r²SCAN predicts that trigonal lithium tungsten nitride (Li13W15N28) in P-3 has a volume per atom of 9.5 Å3/atom.
r²SCAN gives hexagonal yttrium aluminum carbide (YAl2C2) in P6_3/mmc a volume per atom of 13.8 Å3/atom.
r²SCAN predicts that orthorhombic calcium lanthanum thorium antimonide (Ca3La2Th4Sb9) in Immm has a volume per atom of 33.3 Å3/atom.
HSE predicts that orthorhombic HfSi5N8 in Pnma has a volume per atom of 11.1 Å3/atom.
r²SCAN predicts that orthorhombic YSn3 intermetallic in Amm2 has a volume per atom of 27.0 Å3/atom.
r²SCAN gives Ni2Th7O12 in Cmmm a volume per atom of 15.3 Å3/atom.
r2SCANh predicts that trigonal Ga8In9Cu18GdO36 in P-3m1 has a volume per atom of 12.5 Å3/atom.
GGA-PBEsol predicts that Pd6Se in P4/mmm has a volume per atom of 15.5 Å3/atom.